Calculated properties

- ideal fcc Cu crystal, 0 K tension perpendicular to (55-1), fixed in-plane lattice, zero shear, smallest oriented cell, no slip possible: PBEsol (remark: not checked against measurements) ideal tensile strength (the highest normal stress) 23.0 GPa
- (11-21)[1-100] symmetric tilt grain boundary in hcp Ti, mode I loading normal to the GB, 0 K, lateral lattice clamped, bicrystal with 36 sites, narrowest span 5.1 Å, interboundary distance 13 Å, 450 eV cutoff: r2SCAN (remark: not checked against measurements; a lower structure of the boundary may exist; the cell's two boundaries interact; usually a few % past an instability) ideal tensile strength (the highest normal stress) 18.4 GPa
- platinum dialuminide (PtAl2) (space group Fm-3m), fluorite phase, relaxed tensile test along [111], constant confining pressure of 4 GPa, σ and ε referenced to the hydrostatically compressed crystal: r2SCAN (remark: not checked against measurements; in r2SCAN an instability sets in before the peak) ideal tensile strength (first peak of the true stress) 22.1 GPa, engineering tensile strain at the peak stress 33.8 %
- NiAl3 (space group Pnma), cementite-type structure, axes c < a < b, in tension along [001], other stresses relaxed: RPBE (remark: the same calculation in r2SCAN missed its lab check) ideal tensile strength (first peak of the true stress) 8.75 GPa
- intermetallic CuPd (space group Pm-3m), tensile loading in the [111] direction, uniaxial stress state: r2SCAN (remark: this method missed its lab check; in r2SCAN an instability sets in before the peak) ideal tensile strength (first peak of the true stress) 16.8 GPa, ratio of the ideal strength to the Young's modulus 0.070
- pentamolybdenum trisilicide (Mo5Si3) (space group I4/mcm), W5Si3-type crystal, [001] tensile test, cell otherwise free to relax: PBEsol (remark: the same calculation in r2SCAN missed its lab check; in r2SCAN an instability sets in before the peak) ideal tensile strength (first peak of the true stress) 31.5 GPa
- trisilicon tetranitride (Si3N4) (space group P31c), α-Si3N4-type, uniaxial tension along [10-10], other stresses relaxed: PBEsol (remark: the same calculation in r2SCAN missed its lab check) ideal tensile strength (first peak of the true stress) 52.6 GPa
- cadmium(II) sulfide (CdS) (space group P63mc), WZ, [0001] tension, other σ_ij = 0: PBEsol (remark: the same calculation in r2SCAN missed its lab check) ideal tensile strength (first peak of the true stress) 11.0 GPa
- lithium fluoride (LiF) (space group Fm-3m), tensile loading in the [110] direction, uniaxial stress state: HSE06 on r2SCAN geometries (remark: the same calculation in r2SCAN missed its lab check; in r2SCAN an instability sets in before the peak) ideal tensile strength (estimated at r2SCAN's peak strain) 12.7 GPa
- indium(III) phosphide (InP) (space group P63mc), WZ, [0001] tension, other σ_ij = 0: RPBE (remark: the same calculation in r2SCAN missed its lab check) ideal tensile strength (first peak of the true stress) 9.28 GPa
- molybdenum (Mo) (space group Im-3m), ordered alloy with Cr on 1 of 16 Mo sites, Mo15Cr (Pm-3m), neutral cell, [100] uniaxial tension with lateral and shear stresses relaxed: RPBE (remark: not checked against measurements; earlier instabilities weren't tested) ideal tensile strength (first peak of the true stress) 26.3 GPa, engineering tensile strain at the peak stress 12.5 %, change in the ideal tensile strength from the pure host's -4.1 %
- HfO2 (space group Pca21), polar orthorhombic structure, axes b < c < a, in tension along [001], other stresses relaxed: r2SCAN (remark: this method missed its lab check; the functionals may not fail in the same way) ideal tensile strength (first peak of the true stress) 26.6 GPa, ratio of the ideal strength to the Young's modulus 0.074
- barium titanium oxide (BaTiO3) (space group P4mm), tetragonal perovskite structure, tensile loading in the [111] direction, all other stress components relaxed: RPBE (remark: the same calculation in r2SCAN missed its lab check; in r2SCAN the structure is unstable, or nearly so, even before it's strained; the structure may change to another form before the highest stress; earlier instabilities weren't tested) ideal tensile strength (first peak of the true stress) 6.05 GPa
- trinickel silicide (Ni3Si) (space group Pm-3m), L12, pulled along [110], free to relax laterally and in shear: PBEsol (remark: the same calculation in r2SCAN missed its lab check; in r2SCAN an instability sets in before the peak) ideal tensile strength (first peak of the true stress) 15.4 GPa
- trimolybdenum silicide (Mo3Si) (space group Pm-3n), Cr3Si-type crystal, [100] tensile test, cell otherwise free to relax: PBEsol (remark: the same calculation in r2SCAN missed its lab check; in r2SCAN an instability sets in before the peak) ideal tensile strength (first peak of the true stress) 41.1 GPa